First-principles data

r2SCAN+rVV10 gives the (20-1) face of monoclinic Sb2AsSe2 (C2/m) (top layer Sb, then SbAsSe) a cleavage energy E_cl of 33.5 meV Å⁻² and an isotropic surface stress f (tensile positive) of 0.0 N/m. r2SCAN+U+rVV10 predicts that the (001) surface of CrOBr (Pmmn) (ending in Br over Cr) has a cleavage energy E_cl of 17.2 meV Å⁻² and an isotropic surface stress f (tensile positive) of 0.0 N/m. r2SCAN+rVV10 predicts that the (0001) face of trigonal CoTe2 (P-3m1) (top layer Te, then Co) has a cleavage energy E_cl of 43.3 meV Å⁻² and an isotropic surface stress f (tensile positive) of 1.2 N/m. r2SCAN+rVV10 gives the (010) face of orthorhombic ordered W0.5Mo0.5S2 (Amm2) (top layer 2 S, then WMo) a cleavage energy E_cl of 22.4 meV Å⁻² and an isotropic surface stress f (tensile positive) of 0.0 N/m. r2SCAN+rVV10 predicts that the (10-1) face of triclinic V2P4S13 (P-1) (top layer 7 S, then 2 S) has a cleavage energy E_cl of 13.0 meV Å⁻² and an isotropic surface stress f (tensile positive) of 0.0 N/m. r2SCAN+rVV10 gives the (001) face of monoclinic AsSe2 (C2/m) (top layer Se, then Se and As) a cleavage energy E_cl of 21.7 meV Å⁻² and an isotropic surface stress f (tensile positive) of 0.0 N/m. r2SCAN+rVV10 gives the (0001) face of rhombohedral Sr2N (R-3m) (top layer Sr, then N) a cleavage energy E_cl of 57.7 meV Å⁻² and an isotropic surface stress f (tensile positive) of -0.2 N/m. r2SCAN+rVV10 predicts that the (10-1) surface of C12H6KN4O2S (P21/m) (ending in H over H, C, half a plane of H, C, H, C, CH and N) has a cleavage energy E_cl of 16.5 meV Å⁻² and an isotropic surface stress f (tensile positive) of -0.1 N/m.